BaBiO₂I [I4mm] / DFT-r2SCAN / hole effective mass (harmonic mean over directions) 1.815 m₀
ordered Al₀.₂₅Sc₀.₂₅In₀.₅N [R-3m] / DFT-r2SCAN / hole effective mass (harmonic mean over directions) 0.593 m₀
Sc₄InAlN₆ [Amm2] / TM (remark: doubtful) / hole effective mass (harmonic mean over directions) 0.348 m₀
PbSn₂Te₂Se [C2] / DFT-r2SCAN (remark: doubtful) / hole effective mass (harmonic mean over directions) 0.082 m₀
B₂NP [P3m1] / GFN1-xTB (tight binding) / hole effective mass (harmonic mean over directions) 0.366 m₀ / Voigt–Reuss–Hill shear modulus 174.3 GPa / polycrystalline Young's modulus (Hill) 412.7 GPa / C11 435.2 GPa / C12 85.18 GPa
Te4AsP3I4 [P3m1] / SCAN+rVV10 / hole effective mass (harmonic mean over directions) 0.445 m₀ / TeAsI–TePI mixing energy (P3m1 endmembers as reference) -3.588 meV/atom
LiIrTe2 [R-3m] / BEEF-vdW / hole effective mass (harmonic mean over directions) 0.578 m₀ / Voigt–Reuss–Hill shear modulus 20.84 GPa / polycrystalline Young's modulus (Hill) 54.22 GPa / C11 113.8 GPa / C12 43.21 GPa
ordered BaGe₀.₅Si₀.₅N₂ [I-4] / AK13 / hole effective mass (harmonic mean over directions) 1.163 m₀